Calculated properties

When gaseous AlCl2Br (name: bromodichloroaluminium) is calculated with binary-encounter-Bethe (BEB) theory on Hartree-Fock orbitals with an ωB97M-V threshold (remark: not checked against measurements), the electron-impact total ionization cross section (TICS) at 12 eV is 0.0904 Å², the electron-impact total ionization cross section (TICS) at 15 eV is 1.43 Å², the electron-impact total ionization cross section (TICS) at 20 eV is 4.70 Å², the electron-impact total ionization cross section (TICS) at 30 eV is 8.72 Å², the electron-impact total ionization cross section (TICS) at 50 eV is 11.7 Å² and the electron-impact total ionization cross section (TICS) at 70 eV is 12.1 Å².
We ran binary-encounter-Bethe (BEB) theory on Hartree-Fock orbitals with an ωB97M-V threshold on gaseous ZrHF3 (name: trifluorohydridozirconium) (remark: not checked against measurements; Hartree-Fock's electronic state may differ from DFT's) and found that its electron-impact total ionization cross section (TICS) at 12 eV is 0.0191 Å², its electron-impact total ionization cross section (TICS) at 15 eV is 0.368 Å², its electron-impact total ionization cross section (TICS) at 20 eV is 1.17 Å², its electron-impact total ionization cross section (TICS) at 30 eV is 3.21 Å², its electron-impact total ionization cross section (TICS) at 50 eV is 5.25 Å² and its electron-impact total ionization cross section (TICS) at 70 eV is 6.15 Å².
When gaseous V(O)Me3 (name: trimethyloxovanadium) is calculated with binary-encounter-Bethe (BEB) theory on Hartree-Fock orbitals with an ωB97M-V threshold (remark: not checked against measurements; Hartree-Fock's electronic state may differ from DFT's), the electron-impact total ionization cross section (TICS) at 12 eV is 0.543 Å², the electron-impact total ionization cross section (TICS) at 15 eV is 1.61 Å², the electron-impact total ionization cross section (TICS) at 20 eV is 4.72 Å², the electron-impact total ionization cross section (TICS) at 30 eV is 9.15 Å², the electron-impact total ionization cross section (TICS) at 50 eV is 12.9 Å² and the electron-impact total ionization cross section (TICS) at 70 eV is 13.9 Å².
When gaseous HfH3Cl (name: chlorotrihydridohafnium) is calculated with binary-encounter-Bethe (BEB) theory on Hartree-Fock orbitals with an ωB97M-V threshold (remark: not checked against measurements; Hartree-Fock's electronic state may differ from DFT's), the electron-impact total ionization cross section (TICS) at 12 eV is 0.222 Å², the electron-impact total ionization cross section (TICS) at 15 eV is 1.51 Å², the electron-impact total ionization cross section (TICS) at 20 eV is 3.99 Å², the electron-impact total ionization cross section (TICS) at 30 eV is 6.80 Å², the electron-impact total ionization cross section (TICS) at 50 eV is 8.61 Å² and the electron-impact total ionization cross section (TICS) at 70 eV is 8.81 Å².
We ran binary-encounter-Bethe (BEB) theory on Hartree-Fock orbitals with an ωB97M-V threshold on gaseous YCl3(CO) (name: carbonyltrichloroyttrium) (remark: not checked against measurements; Hartree-Fock's electronic state may differ from DFT's) and found that its electron-impact total ionization cross section (TICS) at 12 eV is 0.0775 Å², its electron-impact total ionization cross section (TICS) at 15 eV is 1.97 Å², its electron-impact total ionization cross section (TICS) at 20 eV is 5.60 Å², its electron-impact total ionization cross section (TICS) at 30 eV is 10.4 Å², its electron-impact total ionization cross section (TICS) at 50 eV is 14.4 Å² and its electron-impact total ionization cross section (TICS) at 70 eV is 15.3 Å².
When gaseous AlCl3(py) (name: trichloro(pyridine)aluminium) is calculated with binary-encounter-Bethe (BEB) theory on Hartree-Fock orbitals with an ωB97M-V threshold (remark: not checked against measurements), the electron-impact total ionization cross section (TICS) at 12 eV is 0.277 Å², the electron-impact total ionization cross section (TICS) at 15 eV is 2.87 Å², the electron-impact total ionization cross section (TICS) at 20 eV is 7.87 Å², the electron-impact total ionization cross section (TICS) at 30 eV is 15.1 Å², the electron-impact total ionization cross section (TICS) at 50 eV is 21.3 Å² and the electron-impact total ionization cross section (TICS) at 70 eV is 22.6 Å².
When gaseous SiH3(vinyl) (name: vinylsilane) is calculated with binary-encounter-Bethe (BEB) theory on Hartree-Fock orbitals with an ωB97M-V threshold (remark: not checked against measurements), the electron-impact total ionization cross section (TICS) at 12 eV is 0.244 Å², the electron-impact total ionization cross section (TICS) at 15 eV is 1.24 Å², the electron-impact total ionization cross section (TICS) at 20 eV is 3.33 Å², the electron-impact total ionization cross section (TICS) at 30 eV is 6.39 Å², the electron-impact total ionization cross section (TICS) at 50 eV is 8.65 Å² and the electron-impact total ionization cross section (TICS) at 70 eV is 8.97 Å².
We ran binary-encounter-Bethe (BEB) theory on Hartree-Fock orbitals with an ωB97M-V threshold on gaseous IrFCl (name: chlorofluoroiridium) (remark: not checked against measurements; Hartree-Fock's electronic state may differ from DFT's) and found that its electron-impact total ionization cross section (TICS) at 12 eV is 0.0917 Å², its electron-impact total ionization cross section (TICS) at 15 eV is 0.704 Å², its electron-impact total ionization cross section (TICS) at 20 eV is 2.44 Å², its electron-impact total ionization cross section (TICS) at 30 eV is 5.17 Å², its electron-impact total ionization cross section (TICS) at 50 eV is 7.59 Å² and its electron-impact total ionization cross section (TICS) at 70 eV is 8.29 Å².
When gaseous SeO2Br2 (name: dibromodioxoselenium) is calculated with binary-encounter-Bethe (BEB) theory on Hartree-Fock orbitals with an ωB97M-V threshold (remark: not checked against measurements), the electron-impact total ionization cross section (TICS) at 12 eV is 0.0420 Å², the electron-impact total ionization cross section (TICS) at 15 eV is 1.05 Å², the electron-impact total ionization cross section (TICS) at 20 eV is 3.69 Å², the electron-impact total ionization cross section (TICS) at 30 eV is 7.60 Å², the electron-impact total ionization cross section (TICS) at 50 eV is 11.1 Å² and the electron-impact total ionization cross section (TICS) at 70 eV is 11.9 Å².
We ran binary-encounter-Bethe (BEB) theory on Hartree-Fock orbitals with an ωB97M-V threshold on gaseous HfCl2Br2 (name: dibromodichlorohafnium) (remark: not checked against measurements; Hartree-Fock's electronic state may differ from DFT's) and found that its electron-impact total ionization cross section (TICS) at 12 eV is 0.131 Å², its electron-impact total ionization cross section (TICS) at 15 eV is 2.02 Å², its electron-impact total ionization cross section (TICS) at 20 eV is 6.56 Å², its electron-impact total ionization cross section (TICS) at 30 eV is 12.0 Å², its electron-impact total ionization cross section (TICS) at 50 eV is 16.0 Å² and its electron-impact total ionization cross section (TICS) at 70 eV is 16.6 Å².
When gaseous CFCl3 (name: trichlorofluoromethane) is calculated with binary-encounter-Bethe (BEB) theory on Hartree-Fock orbitals with an ωB97M-V threshold (remark: not checked against measurements), the electron-impact total ionization cross section (TICS) at 12 eV is 0.0330 Å², the electron-impact total ionization cross section (TICS) at 15 eV is 0.837 Å², the electron-impact total ionization cross section (TICS) at 20 eV is 3.12 Å², the electron-impact total ionization cross section (TICS) at 30 eV is 6.69 Å², the electron-impact total ionization cross section (TICS) at 50 eV is 9.98 Å² and the electron-impact total ionization cross section (TICS) at 70 eV is 10.9 Å².
When gaseous SiF3I (name: trifluoroiodosilane) is calculated with binary-encounter-Bethe (BEB) theory on Hartree-Fock orbitals with an ωB97M-V threshold (remark: not checked against measurements), the electron-impact total ionization cross section (TICS) at 12 eV is 0.440 Å², the electron-impact total ionization cross section (TICS) at 15 eV is 1.48 Å², the electron-impact total ionization cross section (TICS) at 20 eV is 3.05 Å², the electron-impact total ionization cross section (TICS) at 30 eV is 5.90 Å², the electron-impact total ionization cross section (TICS) at 50 eV is 8.41 Å² and the electron-impact total ionization cross section (TICS) at 70 eV is 9.11 Å².
When gaseous BeMe2 (name: dimethylberyllium) is calculated with binary-encounter-Bethe (BEB) theory on Hartree-Fock orbitals with an ωB97M-V threshold (remark: not checked against measurements), the electron-impact total ionization cross section (TICS) at 12 eV is 0.184 Å², the electron-impact total ionization cross section (TICS) at 15 eV is 0.966 Å², the electron-impact total ionization cross section (TICS) at 20 eV is 3.04 Å², the electron-impact total ionization cross section (TICS) at 30 eV is 5.72 Å², the electron-impact total ionization cross section (TICS) at 50 eV is 7.76 Å² and the electron-impact total ionization cross section (TICS) at 70 eV is 8.08 Å².
When gaseous SnOCl2 (name: dichlorooxotin) is calculated with binary-encounter-Bethe (BEB) theory on Hartree-Fock orbitals with an ωB97M-V threshold (remark: not checked against measurements), the electron-impact total ionization cross section (TICS) at 12 eV is 0.164 Å², the electron-impact total ionization cross section (TICS) at 15 eV is 1.03 Å², the electron-impact total ionization cross section (TICS) at 20 eV is 3.59 Å², the electron-impact total ionization cross section (TICS) at 30 eV is 7.08 Å², the electron-impact total ionization cross section (TICS) at 50 eV is 9.96 Å² and the electron-impact total ionization cross section (TICS) at 70 eV is 10.6 Å².
When gaseous RhF2 (name: rhodium difluoride) is calculated with binary-encounter-Bethe (BEB) theory on Hartree-Fock orbitals with an ωB97M-V threshold (remark: not checked against measurements; Hartree-Fock's electronic state may differ from DFT's), the electron-impact total ionization cross section (TICS) at 12 eV is 0.0280 Å², the electron-impact total ionization cross section (TICS) at 15 eV is 0.199 Å², the electron-impact total ionization cross section (TICS) at 20 eV is 1.13 Å², the electron-impact total ionization cross section (TICS) at 30 eV is 3.08 Å², the electron-impact total ionization cross section (TICS) at 50 eV is 5.05 Å² and the electron-impact total ionization cross section (TICS) at 70 eV is 5.85 Å².
When gaseous FeO(OH)2 (name: dihydroxooxoiron) is calculated with binary-encounter-Bethe (BEB) theory on Hartree-Fock orbitals with an ωB97M-V threshold (remark: not checked against measurements; its ionization threshold is unsure; Hartree-Fock's electronic state may differ from DFT's), the electron-impact total ionization cross section (TICS) at 12 eV is 0.0563 Å², the electron-impact total ionization cross section (TICS) at 15 eV is 0.376 Å², the electron-impact total ionization cross section (TICS) at 20 eV is 1.63 Å², the electron-impact total ionization cross section (TICS) at 30 eV is 3.86 Å², the electron-impact total ionization cross section (TICS) at 50 eV is 6.18 Å² and the electron-impact total ionization cross section (TICS) at 70 eV is 7.08 Å².